Simulation summary

Calculations on a surface N atom (bonded to 2 H and Al, and to Al of the adsorbate; accepting an H bond from N, donating 2 H bonds to N; 0.1 Å above the adsorbate-free surface's top heavy atom) beside intact adsorbed AlEt3 on AlN(0001) with its top Al layer fully capped by NH2 and NH3 in a 3:1 ratio (coverage 1.00 per nm²) with r²SCAN+rVV10 (remark: the slab has an unscreened polarization field) yield a shortest bond length N-H of 1.03 Å, a longest bond length N-H of 1.04 Å, a bond length N-Al of 1.96 Å, a bond length N-Al (to the adsorbate) of 2.11 Å, a hydrogen-bond length from H to its acceptor (accepted from N) of 2.22 Å and a shortest hydrogen-bond length from H to its acceptor (donated to N) of 1.88 Å.
Calculations on an N atom (in ClH2NOV; bonded to 2 H and V; donating an H bond to O) of the adsorbed product of the step O-VOCl2* + NH3 → O-VOCl(NH2)* + HCl (earlier: VOCl3 binds at O-H and loses Cl as HCl) on α-cristobalite SiO2(101) surface with 4.9 single silanol groups per nm² (coverage 0.61 per nm²) with r²SCAN+rVV10 (remark: the product may have lower forms) yield a shortest bond length N-H of 1.01 Å, a longest bond length N-H of 1.02 Å, a bond length N-V of 1.80 Å, a hydrogen-bond length from H to its acceptor (donated to O) of 2.11 Å and a height above the adsorbate-free surface's top heavy atom of 1.3 Å.
Calculations on a surface N atom (bonded to 2 H and 2 Si; donating 2 H bonds to O; 1.3 Å below the adsorbate-free surface's top heavy atom) beside intact adsorbed WF6 on (0001) face of beta-Si3N4 bearing 6.0 OH and 6.0 NH species per square nanometre (coverage 0.67 per nm²) with r²SCAN+rVV10 (remark: the surface is metastable, as it has a lower form; a bond of the surface opens) yield a shortest bond length N-H of 1.03 Å, a longest bond length N-H of 1.04 Å, a bond length N-Si of 1.83 Å and a shortest hydrogen-bond length from H to its acceptor (donated to O) of 1.83 Å.